We ran r2SCAN on MnNiRuSi (F-43m) and found that its absorptive part of the interband relative permittivity at 0.5 eV is 28, its absorptive part of the interband relative permittivity at 0.75 eV is 15, its absorptive part of the interband relative permittivity at 1 eV is 9.5, its absorptive part of the interband relative permittivity at 1.25 eV is 10, its absorptive part of the interband relative permittivity at 1.5 eV is 16 and its absorptive part of the interband relative permittivity at 2 eV is 21.